DFT results

| crystal | symmetry | system | functional | remark | result |
|---|---|---|---|---|---|
| alpha-quartz SiO2 | P3221 | Cu on Si's site, charge +1, spin 2, about C2 symmetry, nucleus: Si with 4 O at 1.59 to 1.69 Å, 3.36 Å from the atom with the most spin, mean of 2 alike | DFT-HSE06 | a lower, rearranged state exists; the isotropic part lacks core polarization | isotropic ²⁹Si hyperfine parameter A_iso 8.47 MHz; silicon-29 dipolar hyperfine coupling constant (A∥ − A_iso)/2 -0.36 MHz |
| underdense amorphous InGaZnO₄ of density 5.24 g/cm³ | - | In atom (bonded to 5 O and 1 H; to 6 O without the defect; 2.25 Å from the defect) at an O vacancy holding two H (charge 0; as two H on metals; the missing O was bonded to 2 In and 1 Ga; nearest metals Ga at 1.8 Å, In at 2.3 Å, In at 2.4 Å, Ga at 3.2 Å and Ga at 3.4 Å) | HSE06 on r2SCAN geometries | such values missed their lab check, which had only other elements; a learned potential made the glass | ¹¹⁵In NMR quadrupolar coupling parameter C_Q -137 MHz |
| aqueous cleavage of the Si-H bond of Si(SiH3)3-H (a cluster model of silicon) by HF with H3O⁺ | - | 3 additional explicit water molecules, 1 M preassociated etchant, direct pathway without adduct formation | r2SCAN-D4/SMD//B3LYP-D4 | this method missed its lab check | G(reactant complex) − G(separated reactants) at 25 °C 33.6 kJ/mol; free energy barrier measured from the isolated reactants at 25 °C for forming Si–F and breaking Si–H with 3 H transfers 105.1 kJ/mol; ΔG of the product complex vs. separated reactants (25 °C) -14.6 kJ/mol |
| orthorhombic HfO₂ (hafnia) | Pca2₁, No. 29 | Ag in an interstitial position | DD-RSH-CAM | the guest may have taken a host atom's site; this charge state isn't settled | nearest-neighbour distance dNN of Ag (neighbour: O), charge -2 2.33 angstrom |
| Ti in hcp Ru at the symmetric tilt grain boundary with boundary plane (10-12) and rotation axis [1-210] | - | X_Ru substitutional at the GB, distance to GB plane 3.4 Å, one X atom per 0.69 nm² | DFT-r2SCAN | this method missed its lab check | energy of the segregated solute minus that of the solute on a substitutional site in bulk Ru -0.15 eV |
| Cl-passivated Si(111) | - | reaction SiCl2(g) + Cl* → SiCl3* (insertion in a surface bond) at a surface Si atom, lateral cell area of 1.15 nm² | transition-state theory on rev-vdW-DF2//r2SCAN+rVV10 | not checked against measurements | log₁₀ of the rate of crossing the barrier from the gas, per free site, in s⁻¹, at p = 1 Torr and T = 400 °C -5.1; log₁₀ of the rate of crossing the barrier from the gas, per free site, in s⁻¹, at p = 1 Torr and T = 600 °C -3.7; log₁₀ of the rate of crossing the barrier from the gas, per free site, in s⁻¹, at p = 1 Torr and T = 800 °C -2.8; log₁₀ of the rate of crossing the barrier from the gas, per free site, in s⁻¹, at p = 1 Torr and T = 1000 °C -2.1; common logarithm of the rate constant in s⁻¹ for the adsorbed reactant to cross the barrier at 400 °C 3.8; common logarithm of the rate constant in s⁻¹ for the adsorbed reactant to cross the barrier at 600 °C 5.4 |
| aqueous species Ga(C₆H₅O)(H₂O)₅²⁺ | - | octahedral, singlet, ligand bound by 1 phenolic O; ligand, in any protonation state: phenolate | B3LYP-D4/C-PCM with no outer waters | - | bond length r(O-H) at the H bearing the most positive charge 0.973 angstrom; vibrational zero-point energy 581.3 kJ/mol; coordination number of the Ga center 6 |
| RhF₂* + H* -> RhF* + HF* on Rh (111) | - | - | harmonic transition-state theory on RPBE//rev-vdW-DF2 | the saddle is only one stage's, and another may be higher; DFT didn't follow the whole path | log10 of the forward reaction rate per site in s⁻¹ at unit coverages and 200 °C 5.3; log10 of the forward reaction rate per site in s⁻¹ at unit coverages and 300 °C 6.8; log10 of the forward reaction rate per site in s⁻¹ at unit coverages and 400 °C 7.8; base-10 logarithm of the per-site reverse rate constant in s⁻¹ at 300 °C and unit coverages 4.1 |
| 3C-silicon carbide | F-43m, No. 216 | Pt substituting for Si, μi = μi(pure element) for every species | rev-vdW-DF2 with HSE06 band edges | not checked against measurements | defect formation energy at mid-gap 4.87 eV; favored charge state for the Fermi level at the gap center 1 e |